First-principles data

Task: estimate the r²SCAN + T-matrix and Boltzmann transport result for the W_Ga defect in zinc blende gallium antimonide (space group F-43m) (charge +1, 2 unpaired electrons, no free-carrier scattering, 1e20 defects/cm³) (remark: this method missed its lab check on dopants that give free carriers; leaves out scattering by the defect's spin or reorientation).
Answer: mean phonon-defect scattering rate at 0.5 THz (mass perturbation only) 0.058 ns⁻¹, mean phonon-defect scattering rate at 1 THz (mass perturbation only) 2.3 ns⁻¹, mean phonon-defect scattering rate at 1.5 THz (mass perturbation only) 41 ns⁻¹, mean phonon-defect scattering rate at 2 THz (mass perturbation only) 18 ns⁻¹ and mean phonon-defect scattering rate at 3 THz (mass perturbation only) 3.7 ns⁻¹

Task: estimate the HSE06 (partly with r²SCAN force constants) + T-matrix and Boltzmann transport result for the C_In defect in wurtzite indium nitride (space group P63mc) (charge +1, C relaxed off the site, no free-carrier scattering, 1e20 defects/cm³) (remark: the same calculation in r2SCAN missed its lab check on dopants that give free carriers; from a small supercell, whose images affect the defect strongly; rough, as an atom is too loosely held to be harmonic).
Answer: mean phonon-defect scattering rate at 0.5 THz (mass perturbation only) 0.014 ns⁻¹, mean phonon-defect scattering rate at 1 THz (mass perturbation only) 0.21 ns⁻¹, mean phonon-defect scattering rate at 1.5 THz (mass perturbation only) 0.94 ns⁻¹, mean phonon-defect scattering rate at 2 THz (mass perturbation only) 2.7 ns⁻¹, mean phonon-defect scattering rate at 3 THz (mass perturbation only) 18 ns⁻¹ and mean phonon-defect scattering rate at 4 THz (mass perturbation only) 47 ns⁻¹

Task: estimate the PBEsol (partly with r²SCAN force constants) + T-matrix and Boltzmann transport result for the Cr_Al defect in zinc blende aluminum arsenide (charge -1, 4 unpaired electrons, no free-carrier scattering, 1e20 defects/cm³) (remark: the same calculation in r2SCAN missed its lab check on dopants that give free carriers; leaves out scattering by the defect's spin or reorientation; from a small supercell, whose images affect the defect strongly; sensitive to a small gap between the defect's levels).
Answer: mean phonon-defect scattering rate at 0.5 THz (mass perturbation only) 0.0023 ns⁻¹, mean phonon-defect scattering rate at 1 THz (mass perturbation only) 0.044 ns⁻¹, mean phonon-defect scattering rate at 1.5 THz (mass perturbation only) 0.34 ns⁻¹, mean phonon-defect scattering rate at 2 THz (mass perturbation only) 2.7 ns⁻¹, mean phonon-defect scattering rate at 3 THz (mass perturbation only) 7.5 ns⁻¹ and mean phonon-defect scattering rate at 4 THz (mass perturbation only) 5.7 ns⁻¹